Simulation summary

r2SCAN predicts that LaNb4O6 (P4/mmm) has a states at the Fermi level of 0.38 per eV per atom.
r2SCAN gives BMn4Y (P6/mmm) a mean Bader charge (Y) of 1.60 e, a mean Bader charge (Mn) of -0.10 e and a mean Bader charge (B) of -1.20 e.
r2SCAN gives Ga2RhSr (Cmcm) a volume of 21.2 Å³ per atom.
r2SCAN gives Nd2RhSi3 (P6/mmm) a states at the Fermi level of 0.39 per eV per atom.
r2SCAN predicts that CaYPd2Al4 (Amm2) has a volume of 19.4 Å³ per atom.
r2SCAN + spin-orbit coupling gives H5K (Imm2) a valence spin splitting of 0.00 meV and a conduction spin splitting of 0.00 meV.
r2SCAN gives Sr3Pd3Zn (Cmcm) (remark: metallic, and in good metals electrons carry most of the heat) a bulk over shear modulus of 2.28, a longitudinal sound speed of 3.64 km/s, a transverse sound speed of 1.92 km/s, a mean sound speed of 2.14 km/s, a Debye temperature of 218 K and a minimum lattice thermal conductivity of 0.49 W/(m K).
r2SCAN gives LaPtGa (Pnma) a colour CIELAB (L*) of 74, a colour CIELAB (a*) of 3, a colour CIELAB (b*) of 2 and a colour CIELAB (C*) of 3.
r2SCAN gives AlCu3Y2 (Fmmm) a colour CIELAB (L*) of 86, a colour CIELAB (a*) of -2, a colour CIELAB (b*) of 26 and a colour CIELAB (C*) of 26.
r2SCAN+rVV10 predicts that Ba5Bi2Si (Pnma) has a field gradient Vzz (Si) of 1.80 ×10²¹ V/m², a field gradient's asymmetry (Si) of 0.63, a field gradient Vzz (Bi) of 10.4 ×10²¹ V/m², a field gradient's asymmetry (Bi) of 0.86, a quadrupole coupling size (Bi) of 106 MHz and a highest NQR line (Bi) of 16.6 MHz.
r2SCAN+rVV10 predicts that trithiazyl trifluoride (N3S3F3) (R-3) has a distance to the next valence band of 0.00 eV.
r2SCAN gives MoRhTiV (P4mm) a states at the Fermi level of 0.39 per eV per atom.
r2SCAN predicts that CaGa4S7 (Pmn21) has a bulk over shear modulus of 1.32, a longitudinal sound speed of 3.83 km/s, a transverse sound speed of 2.35 km/s, a mean sound speed of 2.59 km/s, a Debye temperature of 268 K and a minimum lattice thermal conductivity of 0.57 W/(m K).
r2SCAN gives Ga2NTa4 (Pbam) a shear modulus of 113 GPa, a Young's modulus of 288 GPa, a Poisson ratio of 0.27, a density of 13.5 g/cm³, a hydrostatic bulk modulus of 212 GPa and a universal anisotropy index of 0.23.
r2SCAN + spin-orbit coupling predicts that Ni5Zr (Cmmm) has an orbital moments (spins along c, Zr) of -0.003 μB and an orbital moments (spins along a, Zr) of -0.002 μB.
r2SCAN + spin-orbit coupling predicts that As2K2SSe3 (P1) has a valence spin splitting of 49 meV and a conduction spin splitting of 13 meV.